With ωB97M-V/SMD//B3LYP-D4, we obtain for the aqueous cleavage of the Ta-O bond of TaO(OH)2-OTaO(OH)2 (a cluster model of Ta2O5) by F⁻ (1 further explicit water, etchant at 1 mol/L, a path on which the metal first binds the new group) (remark: this method missed its lab check; in ωB97M-V/SMD it lies below a neighboring minimum, so is no barrier from that side; includes the metal's uptake of water; the metal may hold too few waters; with so few waters the separated reactants lie too high, so the etchant seems too reactive; forms with a further bridge, which can be much lower, were left out) a relative Gibbs energy of TS1 (Ta-F formation, 25 °C, separated reactants taken as zero) of -43.1 kJ/mol. Calculations on a (111) superlattice of rock-salt MgO and CaO (3 and 1 cation planes in turn, stress-free, space group R-3m) with r2SCAN+rVV10 (remark: not checked against measurements) yield an average Mg–ligand bond length of 2.133 Å, a minimum Mg bond distance d$_{min}$ of 2.128 Å, a CN_eff(Mg) of 6, a maximum deviation of magnesium from its ideal crystallographic position of 0.13 Å, an average Ca–ligand bond length of 2.295 Å and a minimum Ca bond distance d$_{min}$ of 2.295 Å. Calculations on wurtzite CdSe (P6₃mc) in which I replaces 6.25% of the Se atoms, a dopant density of 1.1×10²¹ cm⁻³ (periodically repeated neutral impurity, at the pure host's r2SCAN+rVV10 lattice constants, SOC not included) with r2SCAN (remark: not checked against measurements) yield a band velocity renormalization v/v$_{undoped}$ at the Fermi surface (corrected for Brillouin-zone folding) of 0.99, a Bloch spectral weight of the unfolded band at the Fermi level E$_F$ of 95 %, a fraction of the band's weight on iodine at the Fermi surface of 2.5 % and a host band weight on the substitution site before doping (at the Fermi surface) of 3.4 %. Calculations on a Ru-for-In substitution in cubic In$_2$O$_3$ (charge +1, spin 1, on the In site with 6 O at a mean 2.18 Å, about Ci symmetry, nucleus: In with 6 O at 2.11 to 2.22 Å, 3.83 Å from the atom with the most spin, mean of 2 alike) with HSE06 yield a C$_Q$(¹¹⁵In) of -141 MHz, a nuclear quadrupole coupling asymmetry η of 0.32, a spin-up minus spin-down electron count in the atom's Voronoi cell of 0.003 electrons, a s-projected spin magnetization within the atom's PAW sphere of 0.001 electrons, a p-orbital spin population in the atom's PAW sphere of 0.001 electrons and a d-projected spin magnetization within the atom's PAW sphere of 0.001 electrons. With RPBE on rescaled rev-vdW-DF2 geometries, we obtain for Si-terminated ZrSi$_2$(021) with one Si atom in the surface plane replaced by As (b > a > c) (remark: the same calculation in rev-vdW-DF2 missed its lab check on pure metals) a substitution energy of As for Si (As referenced to gas-phase AsH$_3$ minus 3/2 H$_2$, Si to solid Si) of -1.49 eV and a solute segregation energy (zero at the corresponding site 5.6 Å deep, negative where this site is more stable) of -1.27 eV. With r2SCAN, we obtain for a Zn atom (bonded to 3 O and 1 H; to 4 O without the defect; 1.68 Å from the defect) at interstitial H (charge -1; as H on metal; nearest metals Zn at 1.6 Å, Zn at 1.7 Å, Zn at 2.9 Å, Zn at 3.1 Å and Ga at 3.2 Å) in Ga-Zn-O in the amorphous phase (Ga:Zn at. ratio 1:2) (remark: such values missed their lab check; a learned potential made the glass; usually not the lowest form at this charge) a C_Q(⁶⁷Zn) of -14.7 MHz and an asymmetry parameter of the nuclear quadrupole interaction of 0.15. With RPBE//r2SCAN+rVV10, we obtain for the etch reaction AlF3(s) + 2 Hacnac(g) → AlF(acnac)2(g) + 2 HF(g) (acnac = 4-iminopent-2-en-2-olate) of solid AlF$_3$ [R-3c] (remark: only r2SCAN+rVV10 has a lab check's verdict) an overall reaction energy per atom removed of 1.51 eV. With HSE06 on r2SCAN geometries, we obtain for an In atom (bonded to 6 O; 3.30 Å from the defect) at an O vacancy holding two H (charge 0; as two H on metals; the missing O was bonded to 1 In, 1 Ga and 1 Zn; nearest metals Ga at 1.8 Å, Zn at 1.9 Å, In at 2.2 Å, Ga at 3.2 Å and Ga at 3.5 Å) in amorphous phase of In-Ga-Zn-O with 3:2:1 cation stoichiometry (remark: such values missed their lab check, which had only other elements; a learned potential made the glass; the sign means little, as η is near 1) a ¹¹⁵In quadrupolar coupling constant C_Q of -238 MHz. With r2SCAN, we obtain for a Zn atom (with a share of the trapped electrons; neighbours O at 1.97, 2.02 and 2.22 Å; nearest metal Ga at 2.44 Å; 2.02 Å from the defect) at an O vacancy with one H 2.4 Å away (charge -1; as H on metal; the missing O was bonded to 3 Ga; the metals nearest to the vacant site are Ga at 1.4 Å, Zn at 2.0 Å, Ga at 2.3 Å, Zn at 3.0 Å and Ga at 3.2 Å) in amorphous phase of In-Ga-Zn-O with 1:2:1 cation stoichiometry (remark: not checked against measurements; a learned potential made the glass; metals trap two of the electrons, and in HSE06 such forms are almost never as stable as charge +1; without the cell's charged background, about 0.2 eV higher per unit of positive charge; with the core hole its sign may differ) an initial-state Zn 1s core-level shift (CLS) from the mean Zn binding energy in the defect-free film of 0.74 eV and a ΔE$_B$(Zn 1s, initial state) with respect to the same site in the defect-free cell of 0.82 eV. Calculations on a Sn atom (in Br3Sn; bonded to 3 Br, and to 2 O of the surface) of the adsorbed product of the step O-H* + SnBr4 → O-SnBr3* + HBr on hydroxylated wurtzite ZnO(0001), with 5.6 bridging OH per nm² (coverage 0.92 per nm²) with HSE06 ΔSCF on r2SCAN+rVV10 geometries (remark: not checked against measurements; the slab has an unscreened polarization field; the product may have lower forms; less sure, as electrons probably drifted into a level that the hole pulls down) yield a Sn 3d5/2 chemical shift referenced to the tin atom bonded to 4 Br in the free SnBr$_4$ molecule of -4.19 eV. Calculations on an extra Rh atom in amorphous In2O3 (mean over cells' lowest sites) with HSE06 on r2SCAN geometries (remark: not checked against measurements; a learned potential made the glass; charge or spin leaves the guest in some cells; an electronic state is unsure; a charge between them is left out, as it didn't stay on the guest; inside a band) yield a transition level (3+/−) above E$_v$ of 2.23 eV. Calculations on a C atom (in C2H6Al; bonded to 3 H and Al, and to Ir of the surface) of the adsorbed product of the step AlHMe2 → AlMe2* + H* on bare Ir(111) surface (0.98 nm⁻² coverage) with RPBE ΔSCF on r2SCAN+rVV10 geometries (remark: its lab check passed, but had no case like this; the product may have lower forms) yield a C 1s binding energy (referenced to the Fermi level, calibrated to one measured line) of 283.68 eV.